First-principles data

| compound | symmetry | functional | position of the main maximum of −Im(1/ε) in TD-DFT [eV] |
|---|---|---|---|
| HfMnB<sub>4</sub> | P6/mmm, #191 | time-dependent LDA | 24.0 |
| AlSiCN | P3m1, #156 | time-dependent LDA | 21.7 |
| Ru2Be | I4/mmm | time-dependent LDA | 28.6 |
| Mo5B4C | P-4m2 | time-dependent LDA | 26.4 |
| RbBa<sub>3</sub>S<sub>4</sub> | Pm-3m, #221 | time-dependent LDA | 23.8 |
| RhIr | C2/m, #12 | time-dependent r2SCAN | 33.9 |
| LiAlCl<sub>4</sub> | I-4, #82 | time-dependent LDA | 19.2 |
| NaCl<sub>3</sub> | Pnma, #62 | time-dependent r2SCAN | 21.4 |